DFT results

compound, symmetry, system, theory, remark, E − E(Cmc21) [meV per atom]
SnO, F-43m, -, rev-vdW-DF2, -, 361.3
Al2O3, R-3, -, GGA-PBEsol, -, -61.60
hexagonal BiPd, P6_3/mmc, -, WC, doubtful: it includes the strain energy of another functional's geometry, -6.43
hexagonal nickel arsenide, P6_3/mmc, starting from the wurtzite structure, GGA-PBE, -, 256.1